{"formula": "the gas-phase reaction NH3 + cyclo[OSiH2OSiH2OSiH2] → NH2SiH2OSiH2OSiH2OH", "case": "second reactant: a molecular model of a siloxane ring of three Si; surface modeled: silica", "xc": "r2SCAN-D4//ωB97X-D3(BJ)", "remark": "not checked against measurements", "enthalpy change of the reaction at 298 K [kJ mol⁻¹]": 17.6}